First-principles data

Formula; System; Theory; Remark; E_bind to an adjacent Mo vacancy (> 0 for attraction) [eV]; ΔE‡ for the hop into a neighboring Mo vacancy [eV]; Vacancy-assisted diffusion activation energy measured from the Mo self-diffusion value (difference of migration barriers, less the binding to the vacancy) [eV]
amorphous Mo₂C with one Mo atom replaced by Be; mean over sites; PBEsol on r2SCAN geometries; "not checked against measurements; a learned potential made the glass; sites were chosen for an easy hop of the host's atom"; 0.01; 0.67; -0.12